cubic IrMn3 (space group Pm-3m) by rev-vdW-DF2 => DOS near EF (about ±0.2 eV) 1.448 states/eV per atom, DOS spin polarization near EF 7.27 %, maximum local spin moment 0.258 μ_B; vs measured: IrMn3 (phase not stated): ordered moment = 2.6 μB (for Mn)
tetragonal MgPt8 (space group I4/mmm), (110) slab, t_film = 5.9 Å by r²SCAN => DOS near EF (about ±0.2 eV) 1.224 states/eV per atom
CaY3, slab model of the (0001) surface, ~11 Å thick ({0001} of the parent hexagonal lattice) by r²SCAN => DOS near EF (about ±0.2 eV) 2.543 states/eV per atom
Ti3W4 (space group R-3m), (0001) surface, 19.0 Å film by WC => DOS near EF (about ±0.2 eV) 0.940 states/eV per atom
MgZrPdAg (space group F-43m), (110) surface, 9.3 Å film by r²SCAN+SOC => DOS near EF (about ±0.2 eV) 0.617 states/eV per atom
tetragonal Hf2Nb2Zn (space group I4/mmm), (101) slab, t_film = 9.8 Å by GGA-PBEsol => DOS near EF (about ±0.2 eV) 1.252 states/eV per atom
CoCu2Al2 (space group I4mm), (110) surface, 8.4 Å film by r²SCAN => DOS near EF (about ±0.2 eV) 0.345 states/eV per atom, DOS spin polarization near EF -18.64 %, maximum local spin moment 1.736 μ_B
rhombohedral Ni3Pd (space group R-3m) by HSE => DOS near EF (about ±0.2 eV) 0.342 states/eV per atom, DOS spin polarization near EF -28.79 %, maximum local spin moment 1.078 μ_B
hexagonal AlTa (space group P6_3/mmc), (11-20) slab, t_film = 8.7 Å by r²SCAN+SOC (remark: doubtful) => DOS near EF (about ±0.2 eV) 0.619 states/eV per atom
ullmannite nickel antimony sulfide, (001) slab, t_film = 8.8 Å by GGA-PBEsol => DOS near EF (about ±0.2 eV) 0.439 states/eV per atom
rhombohedral CaIrLa2 (space group R-3m), (11-20) slab, t_film = 4.1 Å by optB88-vdW => DOS near EF (about ±0.2 eV) 1.171 states/eV per atom
rhombohedral CoSi4Ti (space group R-3m) by r²SCAN => DOS near EF (about ±0.2 eV) 0.288 states/eV per atom
NbRh2Al3 (space group P4/mmm), (110) surface, 10.4 Å film by r²SCAN+SOC => DOS near EF (about ±0.2 eV) 0.559 states/eV per atom
tetragonal Fe5Si (space group P4/mmm), (110) slab, t_film = 7.9 Å by HSEsol => DOS near EF (about ±0.2 eV) 0.302 states/eV per atom, DOS spin polarization near EF -23.62 %, maximum local spin moment 3.227 μ_B
monoclinic CuLa2Si2 (space group C2/m) by r²SCAN => DOS near EF (about ±0.2 eV) 0.587 states/eV per atom
orthorhombic AgAuCu2 (space group Pmmm), (110) slab, t_film = 8.8 Å by r²SCAN+SOC (remark: doubtful) => DOS near EF (about ±0.2 eV) 0.394 states/eV per atom
L12 Pd3Ti, (311) slab, t_film = 7.0 Å by HSE => DOS near EF (about ±0.2 eV) 0.355 states/eV per atom
Mn2Fe2Co (space group R3m), (11-20) surface, 6.1 Å film by GGA-PBEsol (remark: doubtful) => DOS near EF (about ±0.2 eV) 1.294 states/eV per atom, DOS spin polarization near EF -3.94 %, maximum local spin moment 2.872 μ_B
orthorhombic Al2LaRh (space group Cmcm), (001) slab, t_film = 10.9 Å by r²SCAN+SOC => DOS near EF (about ±0.2 eV) 0.614 states/eV per atom
monoclinic AuFe2Pd8 (space group C2/m), (110) slab, t_film = 11.2 Å by HSE => DOS near EF (about ±0.2 eV) 0.336 states/eV per atom, DOS spin polarization near EF -39.47 %, maximum local spin moment 3.840 μ_B
Mg3Sc4Rh (space group P4/mmm) by r²SCAN+D3(BJ)-ATM => DOS near EF (about ±0.2 eV) 0.818 states/eV per atom, maximum local spin moment 0.306 μ_B
tetragonal FMnRaSb (space group P4/nmm), (100) slab, t_film = 9.0 Å by r²SCAN (remark: not the ground state) => DOS near EF (about ±0.2 eV) 0.272 states/eV per atom, DOS spin polarization near EF 24.69 %, maximum local spin moment 3.622 μ_B
rhombohedral Sc2SiTe (space group R-3m) by vdW-DF3-opt1 => DOS near EF (about ±0.2 eV) 0.200 states/eV per atom, average band velocity magnitude at EF 5.544 10⁵ m/s
trigonal AlW2 (space group P-3m1) by HSE => DOS near EF (about ±0.2 eV) 0.396 states/eV per atom, average band velocity magnitude at EF 7.014 10⁵ m/s